Computed values

[r²SCAN on HSE06 geometries] monoclinic HfO2 (space group P21/c), Os on Hf's site, charge +2, spin 1, about C1 symmetry, nucleus: O with 1 Os at 2.02 Å and 3 Hf at 2.23 to 2.35 Å, 2.02 Å from the atom with the most spin (remark: in a test radical the isotropic part was over 25% off the all-electron value): ¹⁷O hyperfine coupling (Axx + Ayy + Azz)/3 = -7.63 MHz, anisotropic ¹⁷O hyperfine coupling constant b (A∥ = a + 2b) = -4.57 MHz